DFT results

compound & symmetry & case & method & remark & result \\
\hline
orthorhombic Sr$_{2}$PdO$_{3}$(001) & Immm, #71 & 19.1-Å-thick slab & PBE & - & electron affinity χ 2.54 eV \\
tetragonal C & I4$_{1}$/amd, #141 & neutral interstitial H, referenced to the elemental phases, 32 atoms per supercell, biaxial ε$_{∥}$ = -1% in (001) & LDA & doubtful: it includes the strain energy of another functional's geometry & formation energy 5.07 eV \\
monoclinic Mg$_{2}$GeSiN$_{4}$ & P2$_{1}$, #4 & - & PET-OMat-S (machine-learned potential) & - & bulk modulus 156 GPa \\
cubic Ag2O & Pn-3m & (111) surface, 8.2 Å film & PBEsol & - & electron affinity χ 4.57 eV \\
hexagonal Re$_{7}$B$_{3}$ & P6$_{3}$mc, #186 & neutral Re interstitial, 40-atom supercell, B-rich conditions & r²SCAN & doubtful: it includes the strain energy of another functional's geometry & formation energy 8.49 eV \\
MnS & Fm-3m & (110) surface, 5.1 Å film & LDA & - & near-Fermi-level density of states (DOS, window half-width ≈ 0.2 eV) 0.917 states/eV per atom; spin polarization near the Fermi level -50.43 %; maximum site-projected spin moment 2.807 μB \\
monoclinic RbAuI$_{3}$(100) & C2/m, #12 & 11.7-Å-thick slab & SCAN & doubtful: it includes the strain energy of another functional's geometry & surface energy σ 0.13 J/m2 \\
trigonal HfAsI & P3m1, #156 & at a (0001) biaxial strain of -1%, indices referred to the ordered structure's axes & PBE+D3(BJ) & - & cell parameter a 3.816 Å; unit cell dimension c 6.379 Å \\
CsKPO3F & Pnma & - & r²SCAN & - & formation energy referenced to the Pnma phases of K$_{2}$PO$_{3}$F and Cs$_{2}$PO$_{3}$F 9.859 meV atom⁻¹ \\
orthorhombic Ta$_{2}$O$_{5}$ & Cmmm, #65 & N dopant on an O site (site 1 of 3), on 1 of 20 sublattice sites & LDA & - & total spin moment m$_{s}$ of the cell 1 μB; maximum site-projected spin moment 0.472 μB \\
orthorhombic FePt$_{2}$Ni(110) & Pmmm, #47 & 4.3-Å-thick slab & optB88-vdW & - & total magnetic moment per atom 1.15 Bohr magnetons per atom \\
ilmenite MgSnO$_{3}$(0001) & - & 4.7-Å-thick slab & PBE & doubtful: it includes the strain energy of another functional's geometry & surface energy σ 0.84 J/m2 \\
rhombohedral Mg$_{3}$CdSnSiO$_{8}$ & R3m, #160 & - & SevenNet-0 (machine-learned potential) & - & bulk modulus 136 GPa \\
Si & Ia-3 & (110) surface, 4.7 Å film, hydrogen-capped & PBEsol & - & electron affinity χ 3.04 eV \\
orthorhombic Mg$_{2}$Cd$_{4}$ZnHgTe$_{8}$ & Imm2, #44 & Sb dopant on a Te site (next to 2 Cd, 1 Mg and 1 Zn), dopant: Sb, 6.25% & PBE & - & computed largest gap near E$_{F}$ 0.443 eV; computed energy gap between occupied and unoccupied states 0.000 eV \\
MnP-type NiSi(100) & - & 10.3-Å-thick slab & PBEsol & doubtful: it includes the strain energy of another functional's geometry & surface energy σ 2.59 J/m2 \\
NaTl-type NaIn(001) & - & 3.7-Å-thick slab & PBE & - & electron work function 2.83 eV \\
rhombohedral PdIr(10-11) & R-3m, #166 & 4.7-Å-thick slab & RPBE & - & near-Fermi-level density of states (DOS, window half-width ≈ 0.2 eV) 1.363 states/eV per atom \\
monoclinic CaSb$_{2}$(010) & P2$_{1}$/m, #11 & 8.6-Å-thick slab & PBE & - & average nearest-neighbor distance 3.009 Å; slab thickness d between the centres of the outermost atoms 6.622 Å; shortest nearest-neighbor distance 2.849 Å \\
SrHfBiSb5 & P4/mmm & - & PET-OMat-S (machine-learned potential) & - & volume 28.0 Å3/atom \\
rhombohedral ordered InSe$_{0.5}$S$_{0.5}$ & R3m, #160 & free-standing 2D crystal, 1L nanosheet & HSE06@PBE & - & computed bandgap energy 2.45 eV \\
monoclinic Zn$_{6}$SeTe$_{5}$ & C2, #5 & - & PBE & - & electron band mass 0.09 m_0 \\
InS & P63/mmc & sheet, 2 layers & PBE+D3(BJ) & - & electron affinity χ 4.69 eV \\
MgHg2S3 & P3m1 & (11-20) surface, 4.1 Å film & r²SCAN & - & E$_{vac}$ − E$_{VBM}$ 6.14 eV \\